{"compound": "Mo-site Nb next to a Se-site O in an unsupported 2H-MoSe₂ monolayer", "method": "rev-vdW-DF2", "stable defect charge q (EF = midgap) [e]": -1}
{"compound": "isolated Au adatom on an unsupported BiOCl monolayer", "method": "rev-vdW-DF2", "stable defect charge q (EF = midgap) [e]": 1}
{"compound": "adjacent in-plane (Cl_S)2 pair in free-standing monolayer 2H-MoS₂", "method": "dielectric-dependent range-separated hybrid r2SCAN", "remark": "a charge is only barely stable", "stable defect charge q (EF = midgap) [e]": 1, "most positive thermodynamically stable charge [e]": 2, "lowest thermodynamically stable charge state [e]": -1}
{"compound": "Si_W-V_Se defect pair in a free-standing 2H-WSe₂ monolayer", "method": "rev-vdW-DF2", "stable defect charge q (EF = midgap) [e]": 0.00}